DFT results

LaPaTe4 (No. 166) by HSE06, on the structure from r2SCANh, of the electrons alone, at long wavelengths -> HSE06 refractive index 3.391, HSE06 birefringence 0.116
cubic Sc2O3 (No. 206) by HSE06, on the structure from r2SCAN0, of the electrons alone, at long wavelengths -> HSE06 refractive index 1.982, HSE06 birefringence 0.000 [measured: refractive index 1.994 (at 589 nm)]
foordite (SnNb2O6) by HSE06, on the structure from r2SCANh, of the electrons alone, at long wavelengths -> HSE06 refractive index 2.389, HSE06 birefringence 0.247
KReO4 (I41/a) by HSE06, on the structure from r2SCAN, of the electrons alone, at long wavelengths -> HSE06 refractive index 1.610, HSE06 birefringence 0.037 [measured: refractive index 1.643 (tetragonal, at 589 nm)]
Mg2CdTeSe2 (No. 36) by HSE06, on the structure from B3LYP, of the electrons alone, at long wavelengths -> HSE06 refractive index 2.251, HSE06 birefringence 0.026
Ba3In2O6 (I4/mmm) by HSE06, on the structure from r2SCANh, of the electrons alone, at long wavelengths -> HSE06 refractive index 1.984, HSE06 birefringence 0.050
NaErTi2O6 (No. 31) by HSE06, on the structure from r2SCANh, of the electrons alone, at long wavelengths -> HSE06 refractive index 2.226, HSE06 birefringence 0.093
alpha-SrTa2O6 by HSE06, on the structure from r2SCANh, of the electrons alone, at long wavelengths -> HSE06 refractive index 2.046, HSE06 birefringence 0.158
ABW-type RbAlSiO4 by HSE06, on the structure from r2SCAN, of the electrons alone, at long wavelengths -> HSE06 refractive index 1.530, HSE06 birefringence 0.006 [measured: refractive index 1.526 (at 589 nm, along c)]